First-principles data

Within r²SCAN with semicore states, an O atom (bonded to 4 In at 2.07 to 2.47 Å) in amorphous phase of In-Ga-Zn-O with 2:2:1 cation stoichiometry (defect-free, melt-quenched sample 1) (remark: such values missed their lab check; a learned potential made the glass; the sign means little, as η is near 1) is found to have a ¹⁷O quadrupole coupling constant (C_Q) of 3.51 MHz.
Within r²SCAN+rVV10+SOC, substitutional Cl at an inner N site in a freestanding MoSi2N4 monolayer (remark: such values missed their lab check) is found to have a charge-state transition level (1+/0) referenced to the VBM of 0.57 eV, a charge-state transition level (1+/0) under the CBM of 1.33 eV and a vacuum-referenced (+1/0) charge transition level of -4.90 eV.
Si_{i} migration in wurtzite AlN (path: the lowest for long-range travel within one plane, charge 0) was studied in PBEsol (remark: not checked against measurements), where its diffusion barrier equals 0.53 eV.
Within B2GP-PLYP-D3(BJ)//ωB97X-D3(BJ), the gas-phase dissociative ionization e⁻ + Mg(OMe)2 → Mg(OMe) + OCH3⁺ (rearranged) + 2 e⁻ (remark: not checked against measurements) is found to have a 0 K thermochemical limit for the reaction of 11.22 eV.
Bis(ethylbenzene)molybdenum adsorbed on a full inhibitor layer of acetic acid (bound by AcOH + OH* → C2H3O2* + H2O; 5.4 per nm²), less one molecule per cell, on a-Al2O3 slab with 7.2 surface OH per nm² (lateral cell area: 1.11 nm²) was studied in r²SCAN+rVV10 (remark: not checked against measurements; one patch of a glass that a learned potential made; the reference layer relaxed to a lower form; the slab has a lower form), where its adsorption energy of the intact molecule, negative when bound equals -0.65 eV.
the gas-phase reaction BH2(NHtBu) → BH2(NH2) + Me2C=CH2 was studied in transition-state theory on ωB97M-V//PBE0-D3(BJ) (remark: not checked against measurements), where its decadic logarithm of k∞ in s⁻¹ at a temperature of 200 °C equals -22.5, its decadic logarithm of k∞ in s⁻¹ at a temperature of 300 °C equals -16.0 and its decadic logarithm of k∞ in s⁻¹ at a temperature of 400 °C equals -11.4.
SiF4 + N2H4 → SiF3NHNH2 + HF (gas-phase protonolysis) was studied in ωB97M-V//ωB97X-D3(BJ), where its Δ_rH(298 K) equals 66.7 kJ/mol, its ΔG of reaction at 100 °C and 1 bar equals 65.5 kJ/mol, its ΔG of reaction at 200 °C and 1 bar equals 65.1 kJ/mol, its ΔG of reaction at 300 °C and 1 bar equals 64.5 kJ/mol and its ΔG of reaction at 400 °C and 1 bar equals 63.7 kJ/mol.
Within HSE06 on r²SCAN+rVV10 geometries, a 3-layer stack of MoS2 in AbA BcB CaC stacking (sites lettered from the bottom, anions in capitals) (remark: not checked against measurements) is found to have a mean on-site electrostatic potential of layer 2 with respect to that of layer 1 (layers labeled from the bottom) of -43.5 mV and a mean on-site electrostatic potential of layer 3 with respect to that of layer 2 (layers labeled from the bottom) of -56.4 mV.
atomic C adsorbed on Mo(110) precovered with 8.9 C per nm² (1.12 nm² cell) was studied in rev-vdW-DF2 (remark: the surface itself rearranges; the layer rearranges into a higher form than its reference, and a lower one may exist; the layer has a lower arrangement that the search missed; may include a further rebuilding of the surface), where its d(C_ads–Mo_surf), shortest equals 2.02 Å.
Within B2GP-PLYP-D3(BJ)//ωB97X-D3(BJ), gaseous WO(NH2) (name: amidooxotungsten) (remark: not checked against measurements) is found to have a vertical ionization energy of 8.13 eV and an EA (vertical) of 1.16 eV.
Within HSE06 (partly with r²SCAN force constants) + T-matrix and Boltzmann transport, Li_{i} in 3C-SiC (charge state +1, free-carrier scattering neglected, defect concentration 1 × 10²⁰ cm⁻³) (remark: the same calculation in r2SCAN missed its lab check on dopants that give free carriers; the defect's scattering is probably a little low; may not be converged in the phonon mesh) is found to have a suppression of the phonon thermal conductivity at 300 K of 23 % and an excess thermal resistivity at 300 K of 0.56 m K/kW.
Within r²SCAN+rVV10, 6-atom Sn cluster supported on α-cristobalite SiO2(101) with a single-silanol density of 4.9 nm⁻² (minimum-energy piled-up or vertical arrangement) is found to have a shortest Sn-Sn distance in the cluster of 2.86 Å, a nearest-neighbor distance to a surface H atom of 2.95 Å, a Bader charge transfer from the cluster to the support (positive when the cluster loses electrons) of 0.13 e, a Hirshfeld-partitioned net spin moment on the supported cluster of 0.0 Bohr magnetons and an adhesion energy relative to the free cluster frozen in its supported geometry (positive = bound) of 0.61 eV.